Calculated properties

formula & case & theory & remark & quadrupole coupling C_Q of ⁷¹Ga [MHz] \\
\hline
non-crystalline InGaZnO$_{4}$ formed by cooling at 3 kelvin per picosecond & Ga atom (bonded to 4 O; to 5 O without the defect; 2.10 Å from the defect) at an O vacancy (charge 0; the missing O was bonded to 2 Ga and 1 Zn; nearest metals Ga at 1.4 Å, Zn at 1.4 Å, Ga at 2.1 Å, Zn at 3.5 Å and Zn at 3.6 Å) & HSE06 on r²SCAN geometries & such values missed their lab check; a learned potential made the glass & -25.7 \\